GaAl3As4 (R3m) by PBEsol -> elastic constant C33 140.9 GPa, elastic constant C44 35.49 GPa, Poisson's ratio (Hill average) 0.263, Vickers hardness (empirical estimate) 6.086 GPa, longitudinal speed of sound in a polycrystal 5.538 km/s, transverse speed of sound in a polycrystal 3.141 km/s